First-principles data

hafnon (hafnium orthosilicate) (+0.5% biaxial strain in the (001) plane) was studied in HSE06+BSE, where its lowest optically allowed excitonic transition energy equals 6.538 eV and its n(589 nm) with excitonic effects equals 2.017.

CB$_4$Cl$_6$O (R3m, No. 160) (at 4 GPa) was studied in HSE06+BSE (remark: doubtful: the result may have an error that comes from the set-up or the analysis), where its lowest optically allowed excitonic transition energy equals 3.677 eV.

RbAgPtF$_6$ (P312, No. 149) was studied in HSE06+BSE, where its lowest optically allowed excitonic transition energy equals 1.914 eV.

fcc Ar (Fm-3m) was studied in HSE06+BSE, where its lowest optically allowed excitonic transition energy equals 7.654 eV.

Within HSE06+BSE, C$_{10}$H$_{18}$Br$_2$N$_4$S$_2$Sn (P$\bar{1}$, No. 2) is found to have a lowest optically allowed excitonic transition energy of 3.449 eV and a n(589 nm) with excitonic effects of 2.065.